crystal & symmetry & case & functional & remark & result & measured \\
\hline
ZrMnZnCu3 & R3m & - & HSEsol & - & net magnetization 0.66 Bohr magnetons per atom & - \\
(001)-oriented Au1 Cu1 Pd3 surface & C2/c & film 8.9 angstroms in thickness & EAM (force field) & - & surface energy per unit area 1.40 J/m² & - \\
H6 Li4 Os1 & R-3c & - & HSE06 & - & calculated largest spacing between adjacent energy levels near the Fermi level 4.017 eV; calculated E_gap (HOMO-LUMO) 4.017 eV & - \\
(101)-oriented Al1 Nb2 Ru3 surface & P4/mmm & film 11.7 angstroms in thickness & BEEF-vdW & - & work function 3.84 eV & - \\
ilmenite-type LiNbO3 & R-3 & - & SevenNet-0 (machine-learned potential) & - & ΔHf -2.49 eV atom⁻¹ & LiNbO3 (hexagonal, R3c): formation enthalpy -1365.2 kJ/mol (298 K) \\
Si5Ge3Sn2 & Cm & neutral Si vacancy (site 1 of 5), 30-atom cell & optB88-vdW & - & calculated E_gap (HOMO-LUMO) 0.000 eV & - \\
Cu2 O2 Sr1 & I4_1/amd & Zn atom occupying a Cu lattice site, on 1 of 12 sublattice sites & r2SCAN & - & substitutional energy 0.74 eV & - \\
CaAg2GaS4 & I-42m & - & PBEsol & - & bulk modulus B0 62 GPa & - \\
(010)-oriented Ni1 Ti1 surface & Pnma & film 4.1 angstroms in thickness & mBEEF & - & electronic DOS in a window of about ±0.2 eV centered on the Fermi energy 1.033 states/eV per atom & - \\
Ag1 Au1 Pd1 Y1 & I-4m2 & - & r2SCAN & - & electronic DOS in a window of about ±0.2 eV centered on the Fermi energy 0.484 states/eV per atom; average vF 4.885 10⁵ m/s & - \\
Ir1 Mg3 Y4 & P4/mmm & neutral Y-on-Ir antisite defect, 32-atom supercell, referenced to the pure elements & r2SCAN+SOC & doubtful: it includes the strain energy of another functional's geometry & formation enthalpy 2.82 eV & - \\
(11-20)-oriented Pb2 S1 Te1 surface & R3m & film 6.4 angstroms in thickness & r2SCAN+rVV10+SOC & - & electron affinity 3.70 eV & - \\
Hf4SnSe8Te2 & P3m1 & Sb substituting for Te (site 1 of 2), 1 in 6 & rev-vdW-DF2 & doubtful: it includes the strain energy of another functional's geometry & substitutional energy 1.41 eV & - \\
Al1 Ni8 & I4/mmm & - & EAM (force field) & - & lowest ω_opt(Γ) (< 0 if imaginary) 179.4 cm-1 & - \\
Li1 Ru1 Si1 Ta1 & F-43m & - & PBEsol+DMFT & - & largest long-lived d-shell local moment in the paramagnetic state 0.017 Bohr magnetons; largest instantaneous d-electron local moment 1.454 Bohr magnetons & - \\
(010)-oriented Cd2 S1 Te1 surface & Pmc2_1 & film 15.0 angstroms in thickness & PBEsol & - & electron affinity 4.46 eV & - \\